[PBEsol] Hf5VAg4 in Cmmm: density of states within about 0.4 eV of the Fermi level = 0.912 states/eV per atom, spin polarisation near the Fermi level = -4.28 %, largest spin moment on one atom = 0.715 μB
[r2SCAN] NiAs-type aluminium arsenide, N atom occupying an As lattice site, 1 in every 24 substituted (remark: doubtful): density of states within about 0.4 eV of the Fermi level = 0.182 states/eV per atom
[OFR2] monoclinic In₆Ga in #12, Mg atom occupying an In lattice site (next to 2 Ga and 10 In), 1 in every 24 substituted: density of states within about 0.4 eV of the Fermi level = 0.395 states/eV per atom
[HSE06] trigonal Ti₅NbC₃N₃ in #156, O atom occupying a N lattice site (site 3 of 3), 1 in every 12 substituted: density of states within about 0.4 eV of the Fermi level = 0.268 states/eV per atom
[r2SCAN+D3(BJ)] orthorhombic Nb₂MoReS₈ in #44, Cl atom occupying a S lattice site (site 3 of 4), 1 in every 16 substituted (remark: doubtful: the average over energy may be far from the value at the Fermi level itself, and can even change the other way): density of states within about 0.4 eV of the Fermi level = 0.409 states/eV per atom
[TASK] rhombohedral Pt₃Ag₃Te₈ in #166, neutral Pt self-interstitial, supercell size: 28 atoms: density of states within about 0.4 eV of the Fermi level = 0.416 states/eV per atom
[r2SCAN+rVV10] triclinic Fe₄PdNi₇ in #2, neutral Ni monovacancy (site 1 of 4), supercell size: 24 atoms: density of states within about 0.4 eV of the Fermi level = 0.773 states/eV per atom, spin polarisation near the Fermi level = -62.81 %, net spin moment of the cell = 33.99 μB, largest spin moment on one atom = 3.152 μB
[r2SCAN] cubic ZnAl₅S₈ in #216 (remark: doubtful): density of states within about 0.4 eV of the Fermi level = 0.153 states/eV per atom
[r2SCAN] hexagonal LaAu₅ in #191, Zn atom occupying an Au lattice site (6-fold site), doped with 10% zinc: density of states within about 0.4 eV of the Fermi level = 0.552 states/eV per atom
[HSE06] cubic PdAl in #198, vanadium atom occupying a Pd lattice site, doped with 3.12% vanadium (remark: doubtful): density of states within about 0.4 eV of the Fermi level = 0.192 states/eV per atom
[PBEsol] cubic HfRhNiSn in #216, neutral Rh-on-Hf antisite, supercell size: 32 atoms: density of states within about 0.4 eV of the Fermi level = 0.698 states/eV per atom
[HSE06] tetragonal Ti₂Rh in #139, In atom occupying a Rh lattice site, doped with 5.56% indium: density of states within about 0.4 eV of the Fermi level = 0.375 states/eV per atom
[r2SCAN+SOC] tetragonal Ir₃Ga₂Al in #123 (remark: doubtful: the average over energy may be far from the value at the Fermi level itself, and can even change the other way): density of states within about 0.4 eV of the Fermi level = 0.392 states/eV per atom
[BEEF-vdW] C15 TaV₂: density of states within about 0.4 eV of the Fermi level = 1.395 states/eV per atom
[r2SCAN+rVV10] rhombohedral Ti₂Zr₂MoC₅ in #160, neutral Zr-on-Mo antisite, supercell size: 40 atoms: density of states within about 0.4 eV of the Fermi level = 0.224 states/eV per atom
[PBEsol] rhombohedral MgY₃Sc₃Se₈ in #166, neutral Sc self-interstitial, supercell size: 30 atoms: density of states within about 0.4 eV of the Fermi level = 0.443 states/eV per atom